Computed values

Compound	System	Theory	Remark	Decadic logarithm of the complexation constant at 25 °C
[In(H2O)6]³⁺(aq) + CHN4⁻(aq) ⇌ [In(CHN4)(H2O)5]²⁺(aq) + H2O	ligand, in any protonation state: tetrazolate	ωB97M-V/SMD//B3LYP-D4 with 12 explicit outer waters plus a DLPNO-CCSD(T) correction found without them	the same calculation in ωB97M-V/SMD missed its lab check; the method's mean absolute error on like measurements is 2.3 log units	5.7